Computed values

Crystal  Space group  System  Method  Remark  A_iso(²⁹Si) [MHz]  Silicon-29 dipolar hyperfine coupling constant (A∥ − A_iso)/2 [MHz]
Si  -  Al_Si–Se_Si center, charge 0, spin 1/2, about C3v symmetry, nucleus: Si with 3 Si at 2.34 Å and 1 Se at 2.50 Å, with the most spin, mean of 3 alike  r2SCAN on HSE06 geometries  probably depends on the cell's size; the isotropic part lacks core polarization  -38.5  -13.3
4H-SiC  P63mc  vanadium (V, which isn't a vacancy) on Si's site next to interstitial H, 4H polytype, charge 0, spin 1, on the quasi-cubic site of Si, about Cs symmetry, nucleus: Si with 4 C at 1.84 to 1.89 Å, 3.12 Å from the atom with the most spin, mean of 2 alike  hybrid DFT (HSE06)  the isotropic part lacks core polarization  -6.03  -0.61